First-principles data

Zr2Sn (space group P63/mmc), (10-10) surface, 8.7 Å film; DFT (PBEsol); surface energy 1.83 J m⁻²
tetragonal As$_{2}$HfNi$_{7}$ (space group I4/mmm), (100) slab, 7.4 Å thick film; DFT-LDA (remark: doubtful: it includes the strain energy of another functional's geometry); surface energy 2.01 J m⁻²
orthorhombic BaCdS$_{2}$ (space group Pnma), (001) slab, 6.9 Å thick film; HISS (remark: doubtful: it includes the strain energy of another functional's geometry); surface energy 0.49 J m⁻²
trigonal Cd$_{2}$CsNaSb$_{2}$ (space group P$\bar{3}$m1), (11$\bar{2}$0) slab, 4.8 Å thick film; DFT (PBEsol); surface energy 0.33 J m⁻²
Ti3Fe2Al (space group P4/mmm), (101) surface, 5.6 Å film; MS0 (remark: doubtful: it includes the strain energy of another functional's geometry); surface energy 2.58 J m⁻²
tetragonal AgPdY$_{2}$ (space group P4/mmm), (110) slab, 14.9 Å thick film; PET-MAD-S 1.6 (machine-learned potential); surface energy 1.06 J m⁻²
trigonal As$_{2}$Mg$_{2}$Sr (space group P$\bar{3}$m1), (11$\bar{2}$0) slab, 4.4 Å thick film; DFT (PBEsol); surface energy 0.78 J m⁻²
tetragonal Br$_{2}$Cl$_{4}$Cs$_{2}$Te (space group I4/mmm), (100) slab, 3.8 Å thick film; PBEsol+D3(BJ) (remark: doubtful: it includes the strain energy of another functional's geometry); surface energy 0.21 J m⁻²
hexagonal GaGeN$_{2}$Ti$_{4}$ (space group P$\bar{6}$m2), (11$\bar{2}$0) slab, 7.5 Å thick film; PET-OMAD-S (machine-learned potential); surface energy 2.21 J m⁻²
Au2Sn3 (space group P63/mmc), (0001) surface, 13.1 Å film; DFT (PBEsol); surface energy 0.64 J m⁻²
trigonal C$_{2}$Hf$_{3}$NbSi$_{2}$ (space group P3m1), (11$\bar{2}$0) slab, 4.8 Å thick film; r2SCAN meta-GGA; surface energy 2.33 J m⁻²
rhombohedral CuRh$_{3}$ (space group R$\bar{3}$m), (11$\bar{2}$0) slab, 13.3 Å thick film; HSE06 hybrid DFT (remark: doubtful: it includes the strain energy of another functional's geometry); surface energy 2.44 J m⁻²
tetragonal SeSn (space group I4/m), (110) slab, 12.1 Å thick film; r2SCAN+rVV10 (remark: doubtful: it includes the strain energy of another functional's geometry); surface energy 0.19 J m⁻²
tetragonal Mo$_{5}$Ta$_{4}$Ti (space group P4/mmm), (101) slab, 9.4 Å thick film; PET-OMat-S (machine-learned potential); surface energy 2.88 J m⁻²
monoclinic NbO$_{5}$Ta (space group P2$_{1}$/m), (010) slab, 7.7 Å thick film; r2SCAN meta-GGA; surface energy 0.75 J m⁻²
hexagonal As$_{2}$IrSc$_{6}$ (space group P$\bar{6}$2m), (10$\bar{1}$0) slab, 19.0 Å thick film; r2SCAN+D3(BJ)-ATM+SOC (remark: doubtful: it includes the strain energy of another functional's geometry); surface energy 1.10 J m⁻²
tetragonal AuCaZn$_{3}$ (space group I4mm), (100) slab, 6.1 Å thick film; r2SCAN meta-GGA; surface energy 0.94 J m⁻²
tetragonal HfPt$_{7}$ (space group I4/mmm), (100) slab, 9.9 Å thick film; vdW-DF3-opt2 (remark: doubtful: it includes the strain energy of another functional's geometry); surface energy 2.37 J m⁻²
orthorhombic Au$_{5}$Pt (space group Cmmm), (010) slab, 11.9 Å thick film; HSE06 hybrid DFT (remark: doubtful: it includes the strain energy of another functional's geometry); surface energy 1.03 J m⁻²
D1a MoNi$_{4}$, (100) slab, 5.7 Å thick film; DFT-LDA (remark: doubtful: it includes the strain energy of another functional's geometry); surface energy 3.50 J m⁻²
trigonal Cs$_{2}$I$_{6}$Th (space group P$\bar{3}$m1), (0001) slab, 6.8 Å thick film; DFT (PBEsol); surface energy 0.04 J m⁻²
tetragonal GaPdRh (space group I4mm), (100) slab, 11.6 Å thick film; DFT (PBEsol); surface energy 2.16 J m⁻²
SrLaIr2Ge4 (space group Amm2), (010) surface, 8.8 Å film; PET-OMAD-S (machine-learned potential); surface energy 1.00 J m⁻²
trigonal Au$_{4}$Mg$_{3}$Y$_{2}$ (space group P$\bar{3}$m1), (10$\bar{1}$0) slab, 12.3 Å thick film; HSE06 hybrid DFT (remark: doubtful: it includes the strain energy of another functional's geometry); surface energy 1.11 J m⁻²
monoclinic BaN$_{6}$ (space group P2$_{1}$/m), (010) slab, 6.5 Å thick film; r2SCAN meta-GGA; surface energy 0.36 J m⁻²
tetragonal Al$_{4}$Ni$_{3}$Ru$_{2}$Ti (space group P4mm), (110) slab, 8.4 Å thick film; HSE12s (remark: doubtful: it includes the strain energy of another functional's geometry); surface energy 2.11 J m⁻²
tetragonal ordered Zr$_{0.8}$Ti$_{0.2}$N (space group I4/m), (110) slab, 15.1 Å thick film; MACE-MPA-0 (machine-learned potential); surface energy 2.07 J m⁻²
orthorhombic Mo$_{3}$Ti (space group Cmmm), (010) slab, 4.5 Å thick film; r2SCAN+SOC; surface energy 2.74 J m⁻²
NbRu2Fe (space group P4/mmm), (110) surface, 6.6 Å film; SevenNet-l3i5 (machine-learned potential); surface energy 1.90 J m⁻²
tetragonal BRh$_{3}$Sn (space group I4/mcm), (100) slab, 8.6 Å thick film; HSE06 hybrid DFT (remark: doubtful: it includes the strain energy of another functional's geometry); surface energy 1.69 J m⁻²
orthorhombic NZnZr$_{2}$ (space group Cmcm), (100) slab, 6.5 Å thick film; PET-OMAD-S (machine-learned potential) (remark: doubtful: the cells may differ in a second way, such as a distortion that only some of them made, so their differences needn't come from the stated change); surface energy 2.14 J m⁻²
trigonal CdSe$_{2}$TeZn$_{2}$ (space group P3m1), (11$\bar{2}$0) slab, 8.4 Å thick film; HISS+SOC (remark: doubtful: it includes the strain energy of another functional's geometry); surface energy 0.31 J m⁻²